- Heusler InAg2Li [Fm-3m]: PBEsol density of states within about 0.2 eV of the Fermi energy 0.270 states/eV per atom, mean Fermi speed 12.64 10⁵ m/s, Hill shear modulus 20.55 GPa, modulus of elasticity (Hill average) 56.52 GPa, elastic constant C11 82.94 GPa, elastic constant C12 71.87 GPa
- ZrSi3Ge4 [Pm]: PBE density of states within about 0.2 eV of the Fermi energy 0.302 states/eV per atom
- RhCo [Cmcm]: PBEsol (remark: not the ground state) density of states within about 0.2 eV of the Fermi energy 1.470 states/eV per atom, mean Fermi speed 2.072 10⁵ m/s, degree of spin polarisation around EF 12.35 %, Hill shear modulus 103.3 GPa, modulus of elasticity (Hill average) 269.9 GPa, largest local spin magnetic moment μ_spin 1.720 μB
- MoTaS3Se [P3m1]: rev-vdW-DF2 density of states within about 0.2 eV of the Fermi energy 0.441 states/eV per atom
- SnAlCu3Ag3 [Pm], biaxially strained by +3.6% in the (001) plane, cell otherwise fixed: r²SCAN density of states within about 0.2 eV of the Fermi energy 0.274 states/eV per atom
- VBiTe4 [P-6m2]: PBE density of states within about 0.2 eV of the Fermi energy 0.537 states/eV per atom, degree of spin polarisation around EF -19.98 %, largest local spin magnetic moment μ_spin 1.230 μB
- K2Br3 [R-3c]: PBE (remark: doubtful: it relaxed to a cell whose proportions differ from the given one's by over 8%) density of states within about 0.2 eV of the Fermi energy 1.605 states/eV per atom
- hexagonal close-packed lithium, uniaxially strained by -2% along [11-20]: AM05 density of states within about 0.2 eV of the Fermi energy 0.489 states/eV per atom, mean Fermi speed 7.651 10⁵ m/s
- CoMnBaAs2 [I-4m2]: r²SCAN density of states within about 0.2 eV of the Fermi energy 0.557 states/eV per atom, degree of spin polarisation around EF 15.47 %, largest local spin magnetic moment μ_spin 3.610 μB
- CoMnSrAs2 [I-4m2], biaxially strained by +1.6% in the (001) plane, cell otherwise fixed: PBEsol (remark: doubtful) density of states within about 0.2 eV of the Fermi energy 0.765 states/eV per atom, degree of spin polarisation around EF -32.19 %, largest local spin magnetic moment μ_spin 1.796 μB, strain energy 5.413 meV per atom, ⟨σ∥⟩ (tension positive) 3.019 GPa
- dizirconium silicide [I4/mcm], biaxially strained by +4.5% in the (001) plane, cell otherwise fixed: PBEsol density of states within about 0.2 eV of the Fermi energy 0.499 states/eV per atom, strain energy 68.81 meV per atom, ⟨σ∥⟩ (tension positive) 11.97 GPa
- ZnNiMg [Imma], pressure: 3 GPa: r²SCAN density of states within about 0.2 eV of the Fermi energy 0.407 states/eV per atom
- Sn2Ni3Sb2 [C2/m], uniaxially strained by -1.5% along [001]: r²SCAN density of states within about 0.2 eV of the Fermi energy 0.396 states/eV per atom, strain energy 1.471 meV per atom, uniaxial stress (+ tensile, − compressive) -1.756 GPa
- cupric oxide [P42/mmc], uniaxial strain ∥ [001]: +2.4%, transverse dimensions constant: LAK density of states within about 0.2 eV of the Fermi energy 0.554 states/eV per atom, mean Fermi speed 2.952 10⁵ m/s, strain energy 6.070 meV per atom, uniaxial stress (+ tensile, − compressive) 7.927 GPa
- PdSnSb2 [R3m]: LAK density of states within about 0.2 eV of the Fermi energy 0.367 states/eV per atom, mean Fermi speed 7.599 10⁵ m/s
- Co2Sr2O5 [P4/mmm], treated as non-magnetic: PBEsol density of states within about 0.2 eV of the Fermi energy 1.660 states/eV per atom, relative energy (reference: run with ferromagnetic initial moments) 507.7 meV per Co atom